Calculated properties

α-cristobalite SiO₂(101) surface with 4.9 single silanol groups per nm², band of the antisymmetric deformation of CH3 bonded to Si (6 modes per cell) at the reacting site before the step O-SiMe3* + SiH(NMe2)3 → O-SiH(NMe2)2* + SiMe3(NMe2) (earlier: SiMe3(NMe2) binds at O-H and loses NMe2 as HNMe2), cell area 1.6 nm² / DFT (PBEsol) (remark: such values missed their lab check in r2SCAN+rVV10) / intensity-weighted harmonic frequency ΣI_iω_i/ΣI_i: 1388 cm⁻¹
2H-MoS2 (space group P63/mmc), O on S's site next to a vacancy of Mo, 2H polytype, at the measured lattice, charge -2, C1 symmetry, further mode above the host's phonon bands: the only one, largest on an S with 1 S and 2 Mo as neighbours / r2SCAN meta-GGA (remark: the structure may be metastable in r2SCAN) / ω_harm: 550 cm⁻¹
clean Al(111), band of the antisymmetric C-H stretch of CH2 bonded to C and Ru (2 modes per cell) at the reacting site after the step Ru(dmbd)(CO)3 → Ru(dmbd)(CO)2* + CO* (dmbd = 2,3-dimethylbutadiene), cell area 1.1 nm² / r²SCAN+rVV10 (remark: such values missed their lab check in r2SCAN+rVV10; the product may have lower forms) / intensity-weighted harmonic frequency ΣI_iω_i/ΣI_i: 3165 cm⁻¹ / ν_anh (Morse estimate): 3031 cm⁻¹ / harmonic wavenumber after deuteration (H → D): 2354 cm⁻¹
monoclinic HfO₂ (space group P2₁/c), lanthanum–silicon defect pair (La_Hf–Si_Hf), charge -1, C1 symmetry, local vibrational mode: the 3rd highest of 3 / PBEsol at r²SCAN's lattice (remark: its lab check passed, but had no case like this; the structure may be metastable in r2SCAN; may lie within the host's longitudinal optical band) / ω_harm: 805 cm⁻¹
cubic Y2O3 (space group Ia-3), Al on Y's site next to a vacancy of O, charge -2, C1 symmetry, local vibrational mode: the 2nd highest of 2, mainly a stretch of O-Al / RPBE at r²SCAN's lattice (remark: its lab check passed, but had no case like this; may lie within the host's longitudinal optical band) / ω_harm: 613 cm⁻¹
2H-WSe₂ (space group P6₃/mmc), molybdenum–phosphorus defect pair (Mo_W–P_Se), 2H polytype, at the measured lattice, charge 0, Cs symmetry, local vibrational mode: the highest of 3, mainly a stretch of Mo-P / DFT (PBEsol) / ω_harm: 359 cm⁻¹
4H-SiC, silicon-site magnesium next to silicon-site vanadium, 4H polytype, charge -1, Cs symmetry, local vibrational mode: the highest of 5, mostly of atoms other than the defect's Mg / r2SCAN meta-GGA (remark: the structure may be metastable in r2SCAN; may lie within the host's longitudinal optical band) / ω_harm: 968 cm⁻¹
hydroxylated monoclinic ZrO2(001), with 7.5 bridging OH per nm², band of the bend of OH bonded to two Zr (mixed with the antisymmetric Zr-O stretch of OH bonded to two Zr; the 4th highest in wavenumber of 4 such; one mode per cell) at the reacting site after the step O-H* + HfCl4 → O-HfCl3* + HCl, 1.1 nm² cell / rev-vdW-DF2 (remark: such values missed their lab check in r2SCAN+rVV10; the product may have lower forms; less sure, as it couples to atoms that were held) / harmonic vibrational wavenumber ν̃: 409 cm⁻¹
amorphous Si3N4 with 4.3 F and 4.3 NH per nm², band of the Si-N stretch of NH bonded to two Si (mixed with the Si-F stretch of F bonded to Si; one mode per cell), cell area 1.2 nm² / rev-vdW-DF2 (remark: such values missed their lab check in r2SCAN+rVV10; one small patch, and a learned potential made the glass) / harmonic vibrational wavenumber ν̃: 906 cm⁻¹
clean Ru(0001), band of the twist of CH2 bonded to C and two Ru (one mode per cell) at the reacting site after the step Et* → CH2=CH2* + H* (earlier: Et is adsorbed alone), cell area 1.0 nm² / rev-vdW-DF2 (remark: such values missed their lab check in r2SCAN+rVV10; the product may have lower forms) / harmonic vibrational wavenumber ν̃: 822 cm⁻¹
hydroxyl-terminated hexagonal La₂O₃(0001) with a surface OH density of 10.0 nm⁻², band of the bend of OH bonded to Hf and two La (the 4th highest in wavenumber of 4 such; one mode per cell) at the reacting site after the step O-HfCl3* + H2O → O-HfCl2(OH)* + HCl (earlier: HfCl4 binds at O-H and loses Cl as HCl), cell area 1.2 nm² / DFT (PBEsol) (remark: such values missed their lab check in r2SCAN+rVV10; one of several forms of this termination; the product may have lower forms; less sure, as it couples to atoms that were held) / harmonic vibrational wavenumber ν̃: 568 cm⁻¹
hydroxylated α-Al₂O₃(0001) (15.3 bridging OH/nm²), band of the symmetric C-H stretch of CH3 bonded to C (2 modes per cell) at the reacting site after the step Ru(dmbd)(CO)3 → Ru(dmbd)(CO)2* + CO (dmbd = 2,3-dimethylbutadiene), cell area 1.4 nm² / r²SCAN+rVV10 (remark: such values missed their lab check in r2SCAN+rVV10; the product may have lower forms) / intensity-weighted harmonic frequency ΣI_iω_i/ΣI_i: 3013 cm⁻¹ / ν_anh (Morse estimate): 2885 cm⁻¹ / harmonic wavenumber after deuteration (H → D): 2169 cm⁻¹
OH-terminated amorphous InGaZnO₄ (6.9 OH nm⁻²), band of the O-H stretch of weakly hydrogen-bonded OH bonded to Ga and In (one mode per cell) at the reacting site after the step O-H* + O-SiMe2(NMe2)* → (O)2SiMe2* + HNMe2 (earlier: SiMe2(NMe2)2 binds at O-H and loses NMe2 as HNMe2), cell area 1.2 nm² / r²SCAN+rVV10 (remark: such values missed their lab check in r2SCAN+rVV10; one small patch, and a learned potential made the glass; the product may have lower forms) / harmonic vibrational wavenumber ν̃: 3690 cm⁻¹ / harmonic wavenumber after deuteration (H → D): 2686 cm⁻¹
clean Cu(111), band of the C-C stretch of CH bonded to two C and Ru (the lower in wavenumber of 2 such; one mode per cell) at the reacting site after the step RuCp2 → Ru(C5H5)* + C5H5*, cell area 0.9 nm² / rev-vdW-DF2 (remark: such values missed their lab check in r2SCAN+rVV10; the product may have lower forms) / harmonic vibrational wavenumber ν̃: 1094 cm⁻¹
Ir(111), with a quarter layer of O in fcc hollows (2×2), band of the symmetric C-H stretch of CH3 bonded to Pt (3 modes per cell) at the reacting site after the step Pt(MeCp)Me3 → C9H15Pt* + H* (Pt(MeCp)Me3 dissociates at a C-H bond of the ring's methyl), 1.0 nm² cell / DFT (PBEsol) (remark: such values missed their lab check in r2SCAN+rVV10; the product may have lower forms) / intensity-weighted harmonic frequency ΣI_iω_i/ΣI_i: 2955 cm⁻¹
bare Si(001)-2×1, gain peak (mostly the Ge-H stretch of GeH bonded to three Si) in the infrared difference spectrum (after less before, reacting groups only, field normal to the surface, 20 cm-1 line width) of the step H2O(g) → OH* + H* (at neighbouring atoms of two dimers in one row (bare Ge and bare Ge)), cell area 2.4 nm² / r²SCAN+rVV10 (remark: the product may have lower forms) / harmonic vibrational wavenumber ν̃: 2100 cm⁻¹